crystal; system; method; remark; dissociation energy at 0 K [eV]
the gas-phase dissociation RhBr3⁻ → RhBr2 + Br⁻; -; ωB97M-V//ωB97X-D3(BJ); "not checked against measurements; a ground state's spin is unsure"; 2.53
anion fragmentation (MoCl5(SH)⁻ → MoCl5 + SH⁻, gas phase); -; ωB97M-V//ωB97X-D3(BJ); "not checked against measurements; far from the other functionals"; 3.01
gas-phase dissociation TaCl4(OMe)⁻ → TaCl4 + OCH3⁻; -; ωB97M-V//ωB97X-D3(BJ); not checked against measurements; 4.75
gas-phase dissociation AuMe2⁻ → AuMe + CH3⁻; -; ωB97M-V//ωB97X-D3(BJ); not checked against measurements; 3.75
gas-phase dissociation tBuBr⁺ (in loosely held pieces) → tBu + Br⁺; parent molecule: tert-butyl bromide; ωB97M-V//ωB97X-D3(BJ); not checked against measurements; 5.24
the gas-phase dissociation ZrCp2Me⁺ → ZrCp2 + CH3⁺; -; ωB97M-V//ωB97X-D3(BJ); not checked against measurements; 6.98
gas-phase dissociation GaMe2(SH)⁻ → GaMe(SH)⁻ + CH3; -; ωB97M-V//ωB97X-D3(BJ); not checked against measurements; 1.68
gas-phase dissociation GaHEt⁺ → GaH⁺ + C2H5; -; ωB97M-V//ωB97X-D3(BJ); not checked against measurements; 3.37
the gas-phase dissociation WF6(SMe2)⁻ (in loosely held pieces) → WF5(SMe2)⁻ + F; -; ωB97M-V//ωB97X-D3(BJ); not checked against measurements; 5.16
the gas-phase dissociation ZrCl3(SMe)⁻ → ZrCl2(SMe) + Cl⁻; -; ωB97M-V//ωB97X-D3(BJ); not checked against measurements; 2.96
gas-phase dissociation GaMe(NH2)⁻ → Ga(NH2) + CH3⁻; -; ωB97M-V//ωB97X-D3(BJ); not checked against measurements; 2.18
the gas-phase dissociation Cu(NMe2)⁺ → Cu⁺ + NMe2; -; ωB97M-V//ωB97X-D3(BJ); "not checked against measurements; a structure keeps a stray imaginary mode"; 2.88
O loss from IrOF2⁺ to give IrF2⁺ in the gas phase; -; ωB97M-V//ωB97X-D3(BJ); not checked against measurements; 4.02
gas-phase dissociation HfMeCl3⁻ → HfMeCl2 + Cl⁻; -; ωB97M-V//ωB97X-D3(BJ); not checked against measurements; 2.63
the gas-phase dissociation PO2I⁺ → POI + O⁺; -; ωB97M-V//ωB97X-D3(BJ); not checked against measurements; 8.10
the gas-phase dissociation V(O)H3⁺ (rearranged) → V(O)H2⁺ (rearranged) + H; -; ωB97M-V//ωB97X-D3(BJ); "not checked against measurements; unsure, as CCSD(T) disagrees; spin-contaminated; lacks the spin-orbit correction"; 2.30
gas-phase dissociation Mg(iPr)Cl⁻ → MgCl + iPr⁻; -; ωB97M-V//ωB97X-D3(BJ); not checked against measurements; 3.04
gas-phase dissociation Hf(SiMe3)(OMe)3⁺ → Hf(OMe)3⁺ + SiMe3; -; ωB97M-V//ωB97X-D3(BJ); not checked against measurements; 1.77
gas-phase dissociation InCpMe⁻ (rearranged) → InMe⁻ + Cp; -; ωB97M-V//ωB97X-D3(BJ); not checked against measurements; 2.86
gas-phase dissociation SiMe2(SH)⁺ → SiMe(SH) + CH3⁺; -; ωB97M-V//ωB97X-D3(BJ); not checked against measurements; 5.70
the gas-phase dissociation BEtCl⁻ → BCl + C2H5⁻; -; ωB97M-V//ωB97X-D3(BJ); not checked against measurements; 3.54
formation of the O⁺ fragment ion from gaseous AsO2H⁺ by neutral loss of As(O)H; -; ωB97M-V//ωB97X-D3(BJ); not checked against measurements; 5.90
gas-phase dissociation Et2O⁺ → OEt⁺ (rearranged) + C2H5; parent molecule: diethyl ether; ωB97M-V//ωB97X-D3(BJ); not checked against measurements; 0.46
O loss from TaO2⁺ to give TaO⁺ in the gas phase; -; ωB97M-V//ωB97X-D3(BJ); not checked against measurements; 5.98